Computed values

Formula & Space group & System & Theory & Remark & Effective mass of electrons [m0] \\
\hline
SnMg$_4$SiO$_8$ & P3m1 & - & PBEsol & - & 0.41 \\
wurtzite-kesterite ZnAg$_2$SiS$_4$ & - & +1.5% strain applied along the [001] axis & HSE06 & - & 0.23 \\
RbLiZnTe$_2$ (rubidium lithium zinc telluride) & I-4m2 & - & EV93 & - & 0.23 \\
Mg$_2$V$_2$O$_7$ (magnesium vanadium oxide) & P-1 & (001) biaxial strain, ε = +1.5% & PBEsol & doubtful & 4.98 \\
Sr$_3$TiPbO$_7$ (strontium titanium lead oxide) & I4mm & - & r2SCAN & - & 0.51 \\
PbCd3Te4 & R3m & - & r2SCAN & - & 0.19 \\
ZrHf$_4$S$_6$Se$_4$ & P3m1 & at 1 GPa & r2SCAN & - & 0.60 \\
C8H6S2 & P21/c & +0.75% uniaxial strain along [001] & rVV10 & - & 2.71 \\